DFT results

[optB88-vdW//rev-vdW-DF2] reaction Co(Cp)* → Co(cyclo[CCHCHCHCH])* + H* on Co/Si-terminated CoSi(100) precovered with 13.7 Si per nm², 1.17 nm² surface supercell (remark: the same calculation in rev-vdW-DF2 missed its lab check on clean surfaces' barriers; the surface itself rearranges): reverse barrier height, E_b,rev, from products at infinite separation on the surface = 2.26 eV, difference in gas-referenced transition-state energy between the covered and clean surfaces (covered − clean) = 1.22 eV